DFT results

- α-quartz SiO2 (P3221), Mg on Si's site next to interstitial Na, charge 0, spin 1/2, about C1 symmetry, nucleus: O with 2 Si at 1.62 Å, 4.82 Å from the atom with the most spin: HSE06 ¹⁷O A_iso -8.20 MHz, anisotropic ¹⁷O hyperfine coupling constant b (A∥ = a + 2b) -2.31 MHz, electric quadrupole interaction constant eQV_zz/h of O-17 -5.31 MHz, η_EFG 0.26, ∫(ρ↑ − ρ↓) dV over the atom's Voronoi cell 0.012 electrons, site-projected net spin of s character (PAW sphere) 0.001 electrons
- ferroelectric LiTaO3 (R3c), vanadium (V, which isn't a vacancy) on Li's site: DD-RSH-CAM (remark: this method missed its lab check on levels) zero-phonon energy for electron capture at a centre of charge +3 3.78 eV, lattice reorganization energy λ (e⁻ capture, initial q = +3) 1.33 eV, average vibrational quantum for electron capture by a centre of charge +3 81 meV, lower bound on the Huang–Rhys factor S for electron capture in charge state +3 16.5, classical barrier for nonradiative electron capture in the +3 charge state 1.12 eV, luminescence peak if a centre of charge +3 captures an electron radiatively 2.45 eV
- NiSi (Pnma), As-As pair (As on Si's site), MnP type structure, 96-site supercell, 2.80 Å apart, on lattice sites 2.65 Å apart, sharing 2 host neighbours: r2SCAN (remark: not checked against measurements) binding energy Eb (positive values indicate an attractive interaction) 0.011 eV
- clean h-La2O3(0001) surface, ordered monolayer of the phosphonic acid C18H39O3P (R-PO(OH)2 → RPO3H* + H*, R = octadecyl, H* on a surface anion), areal density 3.74 nm⁻², 2-molecule supercell: rev-vdW-DF2 (remark: this kind of calculation missed its lab check; such changes were mostly too negative; protons moved, so the layer isn't quite the equation's product; includes a rearrangement of the surface) WF shift vs. uncoated substrate (flat-band vacuum-level step) 0.20 eV